DFT results

1. rutile O2Sn (space group P42/mnm, No. 136), Os substituting for Sn, charge +1, spin 3/2, about D2h symmetry, nucleus: Os with 6 O at 1.96 to 1.98 Å, part of the defect and with the most spin: hybrid DFT (HSE06) (remark: transition-metal guests' couplings missed their lab check; much of the isotropic part may be the PAW potential's error; the PAW potential made test molecules' isotropic parts too large; the orbital term is left out, and may be large; the isotropic part lacks core polarization; in a test radical the isotropic part was over 25% off the all-electron value) isotropic hyperfine interaction constant for the osmium-189 nucleus -298 MHz
2. the fourth transition state in the aqueous oxidation of the Ge-Ge bond of Ge(OH)3-GeH3 (a cluster model of germanium) by peracetic acid with HF, 3 further explicit waters, etchant at 1 mol/L, its parts already together, multistep oxidation; at this point: Ge-O forms, Ge-Ge breaks, O-O breaks and H transfer: B3LYP-D4/C-PCM Ge–Ge_LG distance (LG: leaving group) 2.570 Å, modulus of the imaginary frequency ω_i 480 1/cm